DFT results

According to r2SCAN meta-GGA, a substitutional Ba impurity at the Zn site in zincite (zinc(II) oxide) (charge state q = 0) has a displacement of Ba from the lattice site of 0.07 Å.